Relaxed structures from a DFT study of the reaction SiH2I2* → SiHI2* + H* on Si-terminated CoSi2(111) precovered with 1.8 PF3 per nm²

They can include metastable forms and reference structures, such as a clean host or a free molecule. Learned potentials proposed many of the starting structures, and made any amorphous part.

A slab (Co36F6P2Si72), relaxed in rev-vdW-DF2 with the first 54 atoms held:
116
Lattice="11.3475 0 0 -5.6737 9.8272 0 0 0 30" pbc="T T F"
Si 0 2.184 6
Si 3.783 2.184 6
Si 7.565 2.184 6
Si -1.891 5.46 6
Si 1.891 5.46 6
Si 5.674 5.46 6
Si -3.782 8.735 6
Si 0 8.735 6
Si 3.783 8.735 6
Co 1.891 1.092 6.772
Co 5.674 1.092 6.772
Co 9.456 1.092 6.772
Co 0 4.368 6.772
Co 3.783 4.368 6.772
Co 7.565 4.368 6.772
Co -1.891 7.643 6.772
Co 1.891 7.643 6.772
Co 5.674 7.643 6.772
Si 0 0 7.544
Si 3.783 0 7.544
Si 7.565 0 7.544
Si -1.891 3.276 7.544
Si 1.891 3.276 7.544
Si 5.674 3.276 7.544
Si -3.783 6.552 7.544
Si 0 6.552 7.544
Si 3.783 6.552 7.544
Si 1.891 1.092 9.088
Si 5.674 1.092 9.088
Si 9.456 1.092 9.088
Si 0 4.368 9.088
Si 3.783 4.368 9.088
Si 7.565 4.368 9.088
Si -1.891 7.643 9.088
Si 1.891 7.643 9.088
Si 5.674 7.643 9.088
Co 0 0 9.861
Co 3.783 0 9.861
Co 7.565 0 9.861
Co -1.891 3.276 9.861
Co 1.891 3.276 9.861
Co 5.674 3.276 9.861
Co -3.783 6.552 9.861
Co 0 6.552 9.861
Co 3.783 6.552 9.861
Si 0 2.184 10.633
Si 3.783 2.184 10.633
Si 7.565 2.184 10.633
Si -1.891 5.46 10.633
Si 1.891 5.46 10.633
Si 5.674 5.46 10.633
Si -3.782 8.735 10.633
Si 0 8.735 10.633
Si 3.783 8.735 10.633
Si -1.88 3.291 12.186
Si 1.882 3.255 12.187
Si 5.706 3.258 12.188
Si -3.77 6.546 12.174
Si 0.014 6.543 12.174
Si 3.796 6.569 12.187
Si -5.643 9.81 12.186
Si -1.88 9.82 12.174
Si 1.885 9.811 12.186
Co 3.794 2.177 12.916
Co 1.905 5.452 12.915
Co 5.687 5.453 12.917
Co -0.018 2.161 12.963
Co 7.603 2.162 12.962
Co -1.879 5.484 12.963
Co -3.746 8.715 12.962
Co -0.015 8.713 12.962
Co 3.794 8.762 12.962
Si 1.9 1.087 13.695
Si 5.68 1.087 13.693
Si 0.009 4.365 13.694
Si 3.791 4.364 13.681
Si 7.574 4.366 13.695
Si 1.899 7.638 13.693
Si 5.683 7.639 13.696
Si 9.462 1.089 13.788
Si -1.886 7.641 13.761
Si 3.783 2.212 15.205
Si 1.916 5.446 15.205
Si 5.651 5.447 15.206
Si -0.02 2.174 15.276
Si 7.585 2.174 15.274
Si -1.892 5.52 15.265
Si -3.732 8.707 15.264
Si -0.052 8.707 15.263
Si 3.783 8.758 15.275
Co 1.89 1.094 15.992
Co 5.673 1.094 15.989
Co -0.002 4.37 15.99
Co 3.781 4.369 16
Co 7.565 4.37 15.992
Co 1.889 7.645 15.988
Co 5.673 7.646 15.994
Co 9.453 1.093 16.393
Co -1.893 7.647 16.392
Si -1.892 3.383 16.647
Si -5.587 9.779 16.648
Si 1.796 9.775 16.64
Si 3.78 0.121 16.666
Si 1.896 3.284 16.672
Si 5.663 3.283 16.673
Si 0.099 6.496 16.667
Si 3.779 6.546 16.672
Si 7.462 6.496 16.67
P 9.429 1.085 18.463
P -1.889 7.652 18.461
F 8.236 1.765 19.247
F 3.747 9.54 19.247
F -0.743 1.764 19.273
F -1.885 6.286 19.259
F -3.07 8.337 19.261
F -0.702 8.336 19.252
